First-principles data

| formula | case | method | shortest N–Al bond length between adsorbate and surface [Å] | length of the C–H bond in the adsorbed state [Å] | length of the C–N bond in the adsorbed state [Å] |
|---|---|---|---|---|---|
| N(CH3)2 adsorbed on Al/Co-terminated CoAl(110) precovered with 14.3 Al per nm² | 0.91 nm² cell | rev-vdW-DF2 | 2.01 | 1.10 | 1.48 |